Simulation summary

Task: estimate the r²SCAN+rVV10 result for aluminum on the indium site in InAuBa$_2$O$_4$ in P4/mmm (substituted fraction x = 1/4).
Answer: energy of substitution -3.68 eV

Q: What does r2SCAN give for Bi substituting for Se in CoSe in R3m (1 in 15)?
A: The energy of substitution is 1.65 eV.

Q: What does r²SCAN+SOC give for chlorine on the sulfur site (site 1 of 2) in ordered ScSe$_{0.25}$S$_{0.75}$ in Cmmm (substituted fraction x = 1/12) (remark: doubtful: it includes the strain energy of another functional's geometry)?
A: The energy of substitution is 2.09 eV.

Q: What does r2SCAN give for bromine on the selenium site (5-fold site) in AgYSrSe$_3$ in Cmcm (substituted fraction x = 1/18)?
A: The energy of substitution is 0.88 eV.

Task: estimate the LDA result for calcium on the magnesium site in MgLi$_2$Cl$_4$ in Cmmm (substituted fraction x = 1/4) (remark: doubtful: it includes the strain energy of another functional's geometry).
Answer: energy of substitution -1.34 eV

Q: What does SevenNet-l3i5 (machine-learned potential) give for Zn substituting for Sn in Ca5Sn2Sb in Fmmm (1 in 8)?
A: The energy of substitution is 0.96 eV.

Task: estimate the r²SCAN-L result for Hf substituting for Ca in CaSnO3 in R-3 (1 in 6) (remark: doubtful: it includes the strain energy of another functional's geometry).
Answer: energy of substitution -0.11 eV

Q: What does LDA give for bismuth on the magnesium site in magnesium tetraboride in Pnma (substituted fraction x = 1/8) (remark: doubtful: it includes the strain energy of another functional's geometry)?
A: The energy of substitution is 4.52 eV.

Q: What does PBEsol give for tellurium on the tungsten site in hexagonal tungsten silicide (substituted fraction x = 1/9)?
A: The energy of substitution is 6.31 eV.

Q: What does PBEsol give for antimony on the nickel site in Mn$_3$Ni$_2$O$_8$ in C2/m (substituted fraction x = 1/8)?
A: The energy of substitution is 0.53 eV.

Q: What does HSE06 give for Cd substituting for Ga in Mg6ZnGa in Amm2 (1 in 8) (remark: doubtful)?
A: The energy of substitution is -0.10 eV.

Q: What does PET-OMat-S (machine-learned potential) give for scandium on the germanium site in GeBi$_2$Te$_4$ in R$\bar{3}$m (substituted fraction x = 1/4) (remark: doubtful: it includes the strain energy of another functional's geometry)?
A: The energy of substitution is -2.44 eV.

Q: What does PBEsol give for bromine on the carbon site (site 5 of 5) in carborundum in P3m1 (substituted fraction x = 1/20)?
A: The energy of substitution is 5.13 eV.

Q: What does SCAN+rVV10 give for chlorine on the sulfur site in Au$_3$CsS$_2$ in P$\bar{3}$m1 (substituted fraction x = 1/12) (remark: doubtful: it includes the strain energy of another functional's geometry)?
A: The energy of substitution is 0.77 eV.

Q: What does SevenNet-l3i5 (machine-learned potential) give for hafnium on the titanium site in alpha-Cr$_2$Ti (substituted fraction x = 1/8)?
A: The energy of substitution is 0.13 eV.

Q: What does BEEF-vdW give for lithium on the gold site (12-fold site) in Cu$_2$Au$_7$ in P$\bar{6}$2m (substituted fraction x = 1/21)?
A: The energy of substitution is -1.20 eV.

Task: estimate the MS-B86bl result for nickel on the copper site in InCuPtMg in F$\bar{4}$3m (substituted fraction x = 1/8) (remark: doubtful: it includes the strain energy of another functional's geometry).
Answer: energy of substitution 0.00 eV

Task: estimate the HSE06 result for phosphorus on the sulfur site in CuCsS in Cmcm (substituted fraction x = 1/12).
Answer: energy of substitution 2.35 eV

Q: What does BEEF-vdW give for Al substituting for Ge in TiCoGe in Pnma (1 in 8)?
A: The energy of substitution is 0.59 eV.

Q: What does r²SCAN+D3(BJ)-ATM give for Sb substituting for Te (site 4 of 4) in TiGeTe4 in Cmc21 (1 in 24)?
A: The energy of substitution is 0.70 eV.

Task: estimate the r2SCAN result for titanium on the lanthanum site in FeLa$_2$LiO$_6$ in R$\bar{3}$ (substituted fraction x = 1/8) (remark: not the ground state).
Answer: energy of substitution 2.45 eV

Q: What does r2SCAN give for N substituting for S in PtS in P42/mmc (under +1.5% of biaxial strain in the (001) plane, 1 in 16) (remark: doubtful: it includes the strain energy of another functional's geometry)?
A: The energy of substitution is 3.47 eV.

Task: estimate the PET-OMat-S (machine-learned potential) result for Li substituting for Au in Sc5Co2Au in Fmmm (1 in 4).
Answer: energy of substitution 2.51 eV

Task: estimate the MACE-MPA-0 (machine-learned potential) result for vanadium on the titanium site in PdTiGe in P31m (substituted fraction x = 1/9).
Answer: energy of substitution 1.06 eV

Q: What does SOGGA give for molybdenum on the gallium site in L12 GaFe$_3$ (substituted fraction x = 1/8) (remark: doubtful)?
A: The energy of substitution is 1.36 eV.

Task: estimate the r²SCAN+SOC result for antimony on the bismuth site in PdBi$_2$ in Fm$\bar{3}$m (substituted fraction x = 1/16) (remark: doubtful: it includes the strain energy of another functional's geometry).
Answer: energy of substitution -0.08 eV

Q: What does PBEsol give for Ga substituting for In (next to 4 P) in In3Al3P5Sb in Pm (1 in 6)?
A: The energy of substitution is -0.22 eV.

Q: What does PET-MAD-S 1.6 (machine-learned potential) give for molybdenum on the niobium site (site 3 of 6) in PtWNb$_{14}$ in Cmmm (substituted fraction x = 1/28)?
A: The energy of substitution is -0.13 eV.

Q: What does r2SCAN give for Li substituting for Zn in NaZnP in P63/mmc (1 in 8)?
A: The energy of substitution is 0.52 eV.

Task: estimate the PET-OMat-S (machine-learned potential) result for Na substituting for Zr (next to 12 Al, 3 Y and 1 Zr) in YZr3Al8 in P3m1 (1 in 9).
Answer: energy of substitution 1.64 eV

Task: estimate the rVV10 result for yttrium on the indium site (site 2 of 2) in ε-indium(II) selenide (substituted fraction x = 1/16).
Answer: energy of substitution -1.45 eV

Q: What does r2SCAN give for sulfur on the nitrogen site (site 1 of 3) in Zr$_4$Hf$_2$CN$_5$ in Pmmm (substituted fraction x = 1/20)?
A: The energy of substitution is 2.39 eV.